Co₄CuPt₅ (space group P4/mmm, No. 123)
functional: r2SCAN meta-GGA
electronic density of states near the Fermi level (within about 0.2 eV): 0.699 states/eV per atom
spin polarisation near the Fermi level: -56.62 %
largest single-site spin moment (m_max): 2.186 Bohr magnetons